DFT results

Sc2O3 (R-3c), temperature: 300 by Boltzmann equation in PET-MAD, on a structure that the potential relaxed and DFT didn't -> share of the lattice thermal conductivity that is tunnelling between modes at 300 K by the Boltzmann equation in a learned potential 4 %, share of the heat-carrying phonons' scattering that is by four-phonon collisions at 300 K by the Boltzmann equation in a learned potential 4 %, free path beyond which half of the heat is carried at 300 K by the Boltzmann equation in a learned potential 44.2 nm
SrRhBi3 (I4mm) by r²SCAN -> net magnetic moment 0.00 μB per atom